First-principles data

Within TASK, Ti on Al's site near the interface of amorphous Al2O3 on amorphous InGa3Zn2O8 (0.0 Å into the amorphous InGa3Zn2O8 from interface 1, at a site bonded to 5 O) (remark: one site in one model; shallow levels aren't counted) is found to have an only stable charge state within the gap of amorphous InGa3Zn2O8 of 1 e.